Simulation summary

According to DFT (r2SCAN), the cesium indium telluride CsInTe (space group P3m1) has a formation energy from the elements of -0.76 eV/atom.

At the vdW-DF level, Sn2OF2 (space group C2/m) shows a formation energy from the elements of -2.05 eV/atom.

At the DFT-PBEsol level, Na4AuIBrCl (space group P2/m) shows a formation energy from the elements of -1.20 eV/atom.

At the DFT-PBEsol level, Ba2CaH6 (space group P-3m1) shows a formation energy from the elements of -0.54 eV/atom.

At the AM05 level, Na3Ba2CaP2Sb (space group Amm2) shows a formation energy from the elements of -0.75 eV/atom.

According to PET-OMAD-S (machine-learned potential), LaScPS (space group R3m) has a formation energy from the elements of -1.79 eV/atom.

According to PET-OMAD-S (machine-learned potential), the yttrium magnesium boride YMgB4 (space group P6/mmm) ((1+1) SL) has a formation energy from the elements of -0.35 eV/atom.

According to DFT-PBEsol, BeMgSn2As4 (space group I-42m) has a formation energy from the elements of -0.20 eV/atom.

According to DFT (r2SCAN), Au2ZnGeSe4 (space group I-4) has a formation energy from the elements of -0.25 eV/atom.

According to MS2, the Y-Ga compound Y3Ga (space group P4/mmm) has a formation energy from the elements of -0.31 eV/atom.

At the hybrid DFT (HSE06) level, Fr2Cd2BrCl5 (space group Amm2) shows a formation energy from the elements of -1.59 eV/atom.

At the hybrid DFT (HSE06) level, the Ti-Cu-Al compound Ti2CuAl (space group P4/mmm) shows a formation energy from the elements of -0.19 eV/atom.